DFT results

crystal & symmetry & case & method & result \\
\hline
CdI2-type magnesium diiodide & - & nanosheet, 2 layers & DFT-LDA & cleaving energy 0.14 J/m2 \\
β-YDS & C2/m & - & HSE06@PBE & computed largest gap near E_F 6.572 eV; computed occupied-unoccupied gap 6.572 eV \\